Computed values

Formula	Space group	Case	Theory	Lattice thermal conductivity [W/(m K)]	Isotopically pure lattice thermal conductivity [W/(m K)]	Lattice thermal conductivity in 100 nm grains [W/(m K)]	Lattice thermal diffusivity [mm²/s]	Isochoric heat capacity [MJ/(m³ K)]	Heat capacity weighted anharmonic linewidth percent of frequency
Ba3Sc2O5Se	P4/mmm	at a temperature of 600 K	r2SCAN	1.9	1.9	1.7	0.88	2.18	5.4